Simulation summary

r2SCAN run on NiPtO3 (R-3) (remark: not the ground state) finished: directionally averaged hole effective mass (harmonic mean) = 1.374 m0, largest on-site spin moment = 1.631 Bohr magnetons
r2SCAN+rVV10 run on Ti3Fe5RuSi3 (Imm2) finished: directionally averaged hole effective mass (harmonic mean) = 0.434 m0, energy relative to the composition-weighted average of TiFe2Si and TiRu2Si in their Fm-3m forms = 22.20 meV/atom
LDA run on K2PdS2 (Pbam, no. 55) finished: directionally averaged hole effective mass (harmonic mean) = 1.291 m0
rev-vdW-DF2 run on Ge2AlTaO6 (R3) finished: directionally averaged hole effective mass (harmonic mean) = 0.632 m0
r2SCAN+D3(BJ) run on SrH2S2 (P-3m1, no. 164), nanosheet, 2 layers finished: directionally averaged hole effective mass (harmonic mean) = 0.853 m0
r2SCAN+rVV10 run on SrMn2F6 (P-31m, no. 162) (remark: doubtful) finished: directionally averaged hole effective mass (harmonic mean) = 5.749 m0
MS-PBEl run on MoTlOCl4 (C2, no. 5) finished: directionally averaged hole effective mass (harmonic mean) = 1.138 m0, largest on-site spin moment = 0.824 Bohr magnetons
LDA run on Mo4S5Se2Te (Pm, no. 6), nanosheet, 2 layers finished: directionally averaged hole effective mass (harmonic mean) = 1.676 m0
TASK run on AlIn2As3 (Cmc21, no. 36) finished: directionally averaged hole effective mass (harmonic mean) = 0.232 m0
HSE06 run on Cs3Al2GaBi3H3 (R3, no. 146) (remark: doubtful) finished: directionally averaged hole effective mass (harmonic mean) = 0.112 m0
LDA run on FeOCl-type ZrNCl, nanosheet, 2 layers finished: directionally averaged hole effective mass (harmonic mean) = 0.451 m0
BLYP run on Cd4Te3Se (P-43m, no. 215) finished: directionally averaged hole effective mass (harmonic mean) = 0.090 m0, maximum phonon frequency at Γ (simulation cell) = 154.2 cm⁻¹, energy relative to the composition-weighted average of CdSe and CdTe in their F-43m forms = 10.36 meV/atom
r2SCAN+D3(BJ) run on HBiSe2O6 (Cc, no. 9), nanosheet, 1 layer finished: directionally averaged hole effective mass (harmonic mean) = 2.207 m0
r2SCAN run on YTaO4 (I41md) finished: directionally averaged hole effective mass (harmonic mean) = 2.083 m0
TASK run on Pb3Sn2S2Te3 (Cm) finished: directionally averaged hole effective mass (harmonic mean) = 0.111 m0
PBEsol run on BeAg2SnTe3S (P1) finished: directionally averaged hole effective mass (harmonic mean) = 0.205 m0, energy relative to the composition-weighted average of BeAg2SnS4 and BeAg2SnTe4 in their I-4 forms = 15.04 meV/atom
optB88-vdW run on MgCd3Ti4N8 (P1, no. 1) finished: directionally averaged hole effective mass (harmonic mean) = 1.200 m0
LDA run on YTaIr2Sb2 (Pmn21) finished: directionally averaged hole effective mass (harmonic mean) = 0.721 m0
r2SCAN run on In3Al2Ga2P2As5 (Cm, no. 8) finished: directionally averaged hole effective mass (harmonic mean) = 0.184 m0, Hill shear modulus = 39.41 GPa, VRH Young's modulus = 99.43 GPa, energy relative to the composition-weighted average of In3Al4P2As5 and In3Ga4P2As5 in their Cm forms = -0.230 meV/atom, Poisson's ratio (Voigt–Reuss–Hill average) = 0.261, calculated Vickers hardness (empirical relation) = 5.951 GPa
r2SCAN+D3(BJ) run on Ca2CdI6 (P-31m) finished: directionally averaged hole effective mass (harmonic mean) = 0.750 m0
PBEsol run on Al4Ga3B3P8As2 (Cm, no. 8) (remark: doubtful: it relaxed to a cell whose proportions differ from the given one's by over 8%) finished: directionally averaged hole effective mass (harmonic mean) = 0.317 m0, energy relative to the composition-weighted average of Al2Ga3P4As and Al2B3P4As in their R3m forms = 45.45 meV/atom
PBEsol run on Ba5Ta4O15 (P-3m1) finished: directionally averaged hole effective mass (harmonic mean) = 1.484 m0
r2SCAN run on CsNa2TaS4 (I-42m, no. 121) (remark: doubtful) finished: directionally averaged hole effective mass (harmonic mean) = 2.187 m0
PBEsol run on K4CdBi2 (R-3m) (remark: doubtful) finished: directionally averaged hole effective mass (harmonic mean) = 1.252 m0
mBJ run on LaYSn2Sb2O12 (P31m, no. 157) finished: directionally averaged hole effective mass (harmonic mean) = 3.284 m0
SCAN run on YAgZrS4 (Imma, no. 74) finished: directionally averaged hole effective mass (harmonic mean) = 0.434 m0
r2SCAN run on LaCuO3 (Pbcm, no. 57) (remark: doubtful) finished: directionally averaged hole effective mass (harmonic mean) = 2.147 m0
AM05 run on SrMgP2O7 (C2) (remark: doubtful) finished: directionally averaged hole effective mass (harmonic mean) = 3.024 m0
r2SCAN run on LiSr4Bi3O12 (Im-3m, no. 229) (remark: doubtful) finished: directionally averaged hole effective mass (harmonic mean) = 1.216 m0
rVV10 run on SiC (R3m, no. 160), nanosheet, 3 layers finished: directionally averaged hole effective mass (harmonic mean) = 0.940 m0
PBEsol run on Cs2Ga2AsPO (Cm, no. 8) (remark: doubtful) finished: directionally averaged hole effective mass (harmonic mean) = 0.507 m0
r2SCAN run on ScSbTe3 (Pnma) finished: directionally averaged hole effective mass (harmonic mean) = 0.778 m0